DFT results

At the HSE06 on r2SCAN geometries level, an O atom (bonded to 1 In and 2 Ga; 2.49 Å from the defect) at interstitial H (charge -1; as H on metal; nearest metals Ga at 1.9 Å, In at 1.9 Å, Ga at 3.2 Å, Ga at 3.2 Å and Ga at 3.4 Å) in amorphous InGaZnO<sub>4</sub> (remark: such values missed their lab check; a learned potential made the glass; usually not the lowest form at this charge; includes a lasting rearrangement of the glass) shows a C_Q(¹⁷O) of 4.70 MHz.